Calculated properties

At the DFT-HSE06 level, Cu$_2$Tl$_2$GeTe$_4$ (Fmm2, no. 42) shows a computed band gap of 0.60 eV. At the DFT-r2SCAN level, GaNi$_6$Mg$_5$ (Immm, no. 71) shows a Bader partial charge averaged over Mg sites of 1.56 e, a Bader partial charge averaged over Ni sites of -1.31 e and a Bader partial charge averaged over Ga sites of 0.03 e. At the r²SCAN+rVV10 level, InCa$_3$P (C2/m, no. 12) shows an enthalpy of formation of -0.84 eV atom⁻¹. According to r²SCAN+rVV10, C8H6ClN3O (P-1) has a zz component of the O electric-field-gradient tensor in its principal axis system of 11.9 ×10²¹ V/m², an EFG asymmetry (O) of 0.97, a magnitude of the O quadrupole coupling constant of 7.39 MHz, a highest-frequency O NQR line of 1.96 MHz, a zz component of the Cl electric-field-gradient tensor in its principal axis system of 34.3 ×10²¹ V/m² and an EFG asymmetry (Cl) of 0.10. According to DFT-r2SCAN, Al$_4$RuBa (Pmma, no. 51) has a zz component of the Ba electric-field-gradient tensor in its principal axis system of -7.87 ×10²¹ V/m², an EFG asymmetry (Ba) of 0.17, a magnitude of the Ba quadrupole coupling constant of 44.9 MHz, a highest-frequency Ba NQR line of 22.6 MHz, a zz component of the Ru electric-field-gradient tensor in its principal axis system of 5.30 ×10²¹ V/m² and an EFG asymmetry (Ru) of 0.05. At the DFT-r2SCAN level, Sr$_3$Ge$_2$N$_2$ (P2$_1$/m, no. 11) shows a C11 of 102 GPa, a C12 of 26.1 GPa, a C13 of 32.8 GPa, a C22 of 109 GPa, a C23 of 25.2 GPa and a C33 of 118 GPa. According to r²SCAN+U, Ni$_4$ZnMgO$_8$ (C2/m, no. 12) has a C11 of 281 GPa, a C12 of 93.0 GPa, a C13 of 87.3 GPa, a C22 of 356 GPa, a C23 of 87.8 GPa and a C33 of 243 GPa. According to DFT-r2SCAN, Ni4AuGa3 (P4/mmm) has a width of the photon-energy range with hyperbolic dispersion of 0.00 eV and a mean imaginary dielectric constant ε₂ due to interband transitions at wavelengths of 800 to 2500 nm of 33.